## pristine p(2×2)-reconstructed Si(100) with buckled dimers, surface Si atom (bonded to 2 Si, and to Cl and P of the adsorbate; 0.1 Å below the adsorbate-free surface's top heavy atom) beside reacted PCl3 (split into P (on Si) and 3 × Cl (on Si)), surface coverage 0.85 nm⁻²
r2SCAN+rVV10 results
remark: other products may be lower
bond length Si-Si: 2.36 Å
bond length Si-Cl (to the adsorbate): 2.10 Å
bond length Si-P (to the adsorbate): 2.21 Å